Computed values

Cd3SnSeTe3 (No. 160) by HSE06 → formation energy -0.46 eV per atom
potassium hexafluororuthenate(V) (KRuF6) (No. 148) by SevenNet-l3i5 (machine-learned potential) → arithmetic mean of the Voigt and Reuss shear moduli 5.04 GPa, Young's modulus E in the Hill approximation 11.68 GPa, elastic modulus C11 11.57 GPa, elastic modulus C12 -0.63 GPa, elastic modulus C13 4.70 GPa, elastic modulus C33 13.41 GPa
La2Ni2SiP (No. 187) by PBEsol → formation energy -0.97 eV per atom
Al6P5As (Pmm2) by PET-OMAD-S (machine-learned potential) → arithmetic mean of the Voigt and Reuss shear moduli 41.26 GPa, Young's modulus E in the Hill approximation 105.6 GPa, Poisson's ratio from the Hill-averaged bulk and shear moduli 0.280, theoretical Vickers hardness (Hv, empirical model) 6.231 GPa, polycrystalline P-wave velocity 7.205 km/s, speed of sound (shear waves, polycrystal) 3.983 km/s
GeS2 (I4/mcm) by PET-OMat-S (machine-learned potential) → formation energy 0.00 eV per atom; vs observed: GeS2 (phase not stated): formation enthalpy = -125.4 kJ/mol (298 K)
NaVOCl4 (No. 5) by BEEF-vdW → formation energy -1.63 eV per atom
C14 Be2W by optPBE-vdW → N(E) within ~0.4 eV of EF 0.246 states/eV per atom
FrInO2 (I-42d) by r2SCAN0 → calculated lowest direct bandgap 4.239 eV